[DFT-HSE06] HfSiO4 glass, F on the O site, avg. over sites (remark: this method failed its lab check; a learned potential made the glass): transition level above valence band (+1/0) = 5.07 eV, transition level below conduction band (+1/0) = 0.87 eV, transition level above valence band (0/-1) = 4.55 eV, transition level below conduction band (0/-1) = 1.39 eV, transition level above valence band (+1/-1) = 4.81 eV, transition level below conduction band (+1/-1) = 1.13 eV
[DFT-r2SCAN] AlN glass, Co at an interstitial site, avg. over sites (remark: the same calculation in HSE06 failed its lab check in oxides; a learned potential made the glass): transition level above valence band (+3/+2) = -0.44 eV, transition level above valence band (+2/+1) = 0.49 eV, transition level above valence band (+1/0) = 2.01 eV